## diamond-cubic Ge
LDA results
Vickers hardness (empirical estimate): 7.329 GPa
longitudinal speed of sound in a polycrystal: 5.052 km/s
transverse speed of sound in a polycrystal: 3.018 km/s
elastic Debye temperature: 351.6 K
expt.: Vickers hardness = 780 kgf/mm² (diamond), longitudinal speed of sound = 5400 m/s, transverse speed of sound = 3.207 km/s (cubic, 0 K), Debye temperature = 370 K (diamond, 0 K)

## α-Sn
PET-OMat-S (machine-learned potential) results
Vickers hardness (empirical estimate): 2.653 GPa
longitudinal speed of sound in a polycrystal: 3.272 km/s
transverse speed of sound in a polycrystal: 1.812 km/s
elastic Debye temperature: 180.6 K
expt.: Debye temperature = 210 K (gray, calorimetric, low-temperature limit); Sn (I41/amd): longitudinal speed of sound = 3.32 km/s (298 K, rolled), transverse speed of sound = 1.67 km/s (293 K, isotropic solid); Sn (bct, I41/amd): Vickers hardness = 5 kgf/mm² (annealed)

## In$_3$BP$_4$ (P$\bar{4}$3m, #215)
PET-OMat-S (machine-learned potential) results
Vickers hardness (empirical estimate): 5.961 GPa
longitudinal speed of sound in a polycrystal: 5.276 km/s
transverse speed of sound in a polycrystal: 2.947 km/s
elastic Debye temperature: 349.2 K

## zinc-blende GaSb
PW91 results
Vickers hardness (empirical estimate): 4.377 GPa
longitudinal speed of sound in a polycrystal: 3.988 km/s
transverse speed of sound in a polycrystal: 2.334 km/s
elastic Debye temperature: 248.3 K
expt.: microindentation hardness = 469 kgf/mm², longitudinal speed of sound = 4.3 km/s, transverse speed of sound = 2.52 km/s, Debye temperature = 265 K